Computed values

Formula, System, Functional, Remark, Result
the gas-phase reaction LaCp3(CO) → LaCp3 + CO, -, ωB97M-V//PBE0-D3(BJ), not checked against measurements, bond dissociation enthalpy at 298 K 36.7 kJ/mol; Gibbs free energy change of the reaction at 298 K and 1 bar -4 kJ/mol; Gibbs free energy change of the reaction at 500 K and 1 bar -32 kJ/mol; Gibbs free energy change of the reaction at 700 K and 1 bar -60 kJ/mol
gas-phase reaction SiH3(NiPr2) + NH3 → SiH2(NH2)(NiPr2) + H2, -, transition-state theory on PBE0-D3(BJ), not checked against measurements; the barrier from the reactants' complex may be much higher, log10 of the effective first-order rate constant in s⁻¹ for 100 Pa of coreactant at 200 °C -13.7; log10 of the effective first-order rate constant in s⁻¹ for 100 Pa of coreactant at 300 °C -11.0; log10 of the effective first-order rate constant in s⁻¹ for 100 Pa of coreactant at 400 °C -9.1
gas-phase reaction Co(acac)(C4H6) → Co(C4H6) + acac, "C4H6: butadiene, acac: acetylacetonato", CCSD(T)//PBE0-D3(BJ), not checked against measurements; a ground state's spin is unsure; a large T1 diagnostic, bond dissociation enthalpy at 298 K 451.7 kJ/mol
CH2NH2* → CHNH2* + H* on the Si-terminated tetragonal MoSi2(112) surface, -, harmonic transition-state theory on r²SCAN+rVV10//rev-vdW-DF2, the same calculation in rev-vdW-DF2 missed its lab check on barriers; the surface itself rearranges, log10 of the reverse reaction rate per site in s⁻¹ at unit coverages and 300 °C 1.9
amorphous InGaZnO4 quenched at 3 K/ps, "O atom (bonded to 2 In, 1 Ga and 1 Zn; 3.86 Å from the defect) (the higher in coupling of 2 such) at interstitial H (charge +1; as a hydroxyl; nearest metals Ga at 2.3 Å, Ga at 2.4 Å, In at 2.6 Å, Ga at 3.0 Å and Ga at 3.0 Å)", r²SCAN, "such values missed their lab check; a learned potential made the glass; the sign means little, as η is near 1", oxygen-17 quadrupolar coupling C_Q 2.47 MHz; asymmetry η_Q of the quadrupole coupling tensor 0.98
gas-phase reaction e + RhI3 → RhI2 + I⁺ + 2e, -, PBE0-D3(BJ)//ωB97X-D3(BJ), "not checked against measurements; includes a large, rough spin-orbit shift; a ground state's spin is unsure", thermochemical threshold at 0 K 11.91 eV
"α-Al2O3 (surface orientation (0001), no adsorbates)", "ordered monolayer of the thiol C12H23F3S (R-SH → RS* + H*, R = 12,12,12-trifluorododecyl, H* on a surface anion), 3.41 molecules per nm², 2 per cell", optB88-vdW on rev-vdW-DF2 geometries, not checked against measurements, reaction energy per molecule relative to the uncoated surface and gas-phase molecules (negative = favorable) -2.87 eV
IrCp adsorbed on Ir(111), -, RPBE//rev-vdW-DF2, the same calculation in rev-vdW-DF2 missed its lab check, "formation energy relative to Ir(s), CH4(g) and H2(g) 6.06 eV"